DFT results

## SnCs4O4 (P-1), lattice parameters set to Rb4SnO4 values
HSE06@PBE results
calculated electronic band gap: 4.32 eV

## Pd3Pb2Ge (R-3m)
r²SCAN results
calculated electronic band gap: 0.00 eV

## MoVSe3S (P3m1), lattice parameters set to WMoSe3S values
r²SCAN+rVV10 results
remark: doubtful: so small a gap may close between the k-points
calculated electronic band gap: 0.04 eV

## ferroelectric lithium niobate (R3c), +2.4% equibiaxial strain in (11-20), other strain components zero
HSE06@PBE results
calculated electronic band gap: 5.39 eV
expt.: unstrained LiNbO3 (R3c): optical gap 3.78 eV (single crystal, indirect, non-reduced crystal, optical absorption)

## Al4Se3S (P3m1)
GW (G0W0@PBE) results
calculated electronic band gap: 2.03 eV

## NaKH2S2 (Pm), -1.5% equibiaxial strain in (001), other strain components zero
GW (G0W0@LDA) results
calculated electronic band gap: 4.96 eV

## chalcopyrite lithium indium telluride (I-42d)
HSEsol results
calculated electronic band gap: 2.02 eV
expt.: band gap 1.5 eV (tetragonal, direct)

## Li2PdH4 (I4/mmm)
HSE06@PBE results
calculated electronic band gap: 2.31 eV

## InGaS2 (R3m), +2% biaxial strain in the (0001) plane
HSE06@PBE results
calculated electronic band gap: 1.14 eV

## Na2CdSe2O6 (R-3m)
PBE0@PBE results
calculated electronic band gap: 6.03 eV

## NaSbSeTe (R3m)
GW (G0W0@PBE) results
calculated electronic band gap: 1.33 eV

## Ag3Ni (Pm-3m), lattice parameters set to PtAg3 values
PBEsol results
calculated electronic band gap: 0.00 eV